Crystal & Space group & Case & Method & Remark & Result \\
\hline
NbReS3Se & P3m1, No. 156 & - & rVV10 & - & wavenumber of the lowest-lying optical phonon at the Brillouin zone centre (negative if imaginary) 26.71 1/cm \\
In6N4PAs & P3m1, No. 156 & - & GGA-PBEsol & - & average volume per atom 19 A^3/atom \\
ZrSn2S4Se2 & Cm & +1.5% biaxial strain in the (010) plane, other dimensions held & r²SCAN+D3(BJ) & - & mean NN distance 2.586 Å; shortest bond length from Se to its first coordination sphere 2.654 Å; longest Se–neighbour distance in the first coordination sphere 2.829 Å \\
ZrCr2Mn & F-43m & on the lattice of TiCr2Mn & LAK & doubtful & electronic DOS in a window of about ±0.2 eV centered on the Fermi energy 0.534 states/eV per atom; average electron speed at the Fermi level 3.876 10⁵ m/s; electron spin polarization in an energy window around E_F -61.47 %; maximum atom-resolved spin moment 2.854 Bohr magnetons \\
Ta4Mo3 & R-3m & - & MACE-MPA-0 (machine-learned potential) & - & wavenumber of the lowest-lying optical phonon at the Brillouin zone centre (negative if imaginary) 117.8 1/cm \\
Ba2ZnWO6 & I4/mmm & on the lattice of Sr2ZnWO6 & r²SCAN & - & mean NN distance 2.095 Å; average of the 12 shortest interatomic distances from the Ba site 2.806 Å \\
GeSi5C6 & R3, No. 146 & - & MS1 & - & calculated minimum vertical band gap 3.155 eV \\
CsKSe & P4_2/mmc, No. 131 & - & GGA-PBEsol & - & elastic constant C13 9.83 GPa; elastic constant C33 25.76 GPa; elastic constant C44 3.22 GPa; Poisson's ratio from the Hill-averaged bulk and shear moduli 0.352; polycrystalline longitudinal sound velocity 2.604 km s⁻¹; polycrystalline shear wave velocity 1.245 km s⁻¹ \\
Ba4CuPdO6 & C2/m & - & r²SCAN+rVV10 & - & electronic DOS in a window of about ±0.4 eV centered on the Fermi energy 0.175 states/eV per atom \\
HfNi & P4/nmm, No. 129 & - & SOGGA & - & wavenumber of the lowest-lying optical phonon at the Brillouin zone centre (negative if imaginary) 104.0 1/cm \\
AgCu2AuSn2 & I4mm & - & HSE & without LO-TO splitting & ω_max(Γ) 170 1/cm \\
MgLaSn2 & P4/mmm, No. 123 & - & MACE-MPA-0 (machine-learned potential) & - & wavenumber of the lowest-lying optical phonon at the Brillouin zone centre (negative if imaginary) 47.86 1/cm \\